First-principles data

single Co adatom at a square-microfacet (A-type) step on the Ag(111) surface; transition-state theory on PBEsol with r²SCAN+rVV10's prefactor (remark: the same calculation in r2SCAN+rVV10 missed its lab check on barriers); per-path rate constant for hopping along the foot of the step at 25 °C 41000 s⁻¹; per-path rate constant for hopping along the foot of the step at 100 °C 1.6e+06 s⁻¹; per-path rate constant for hopping along the foot of the step at 250 °C 1.1e+08 s⁻¹; per-path rate constant for hopping along the foot of the step at 400 °C 1.1e+09 s⁻¹